Simulation summary

## gallium zinc oxide (amorphous, 5 Ga per 1 Zn), O atom (bonded to 3 Ga; to 2 Ga without the defect; 2.85 Å from the defect) at interstitial H (charge -1; as a hydroxyl; nearest metals Ga at 2.4 Å, Ga at 2.6 Å, Ga at 2.7 Å, Zn at 3.0 Å and Ga at 3.2 Å)
HSE06 on r²SCAN geometries results
remark: such values missed their lab check; a learned potential made the glass; metals trap two of the electrons
quadrupole coupling C_Q of ¹⁷O: 5.42 MHz

## gallium zinc oxide (amorphous, 1 Ga per 1 Zn), O atom (bonded to 3 Ga; 4.00 Å from the defect) at interstitial H (charge +1; as a hydroxyl; nearest metals Zn at 2.3 Å, Zn at 2.4 Å, Zn at 2.4 Å, Zn at 2.6 Å and Ga at 3.6 Å)
r2SCAN results
remark: such values missed their lab check; a learned potential made the glass
quadrupole coupling C_Q of ¹⁷O: 4.83 MHz
field-gradient asymmetry η: 0.38